First-principles data

With DFT-r2SCAN, we obtain for HfS2 (space group Pbca) a total (electronic + ionic) dielectric constant of 22.0. In the lab, HfS2 (CdI2 type, P-3m1) shows a static permittivity of 20.5 (in the basal plane, 298 K, from oscillator fit to reflectance, infrared reflectance).